First-principles data

At the r²SCAN on HSE06 geometries level, a defect pair of Fe on the Ga site and a Li interstitial defect in GaN (charge 0, spin 2, about Cs symmetry, nucleus: Ga with 4 N at 1.92 to 1.95 Å, 3.01 Å from the atom with the most spin) shows an e²qQ/h for ⁶⁹Ga of -6.43 MHz and an integrated spin magnetization in the atom's Voronoi volume of 0.009 electrons.

According to r²SCAN on HSE06 geometries, a defect pair of Zn on the Ga site and a Li interstitial defect in β-Ga2O3 (charge +1, spin 1/2, on the Ga site with 4 O at a mean 1.84 Å, about C1 symmetry, nucleus: Ga with 4 O at 1.82 to 1.89 Å, 3.24 Å from the atom with the most spin) has an e²qQ/h for ⁶⁹Ga of 23.7 MHz and an integrated spin magnetization in the atom's Voronoi volume of -0.003 electrons.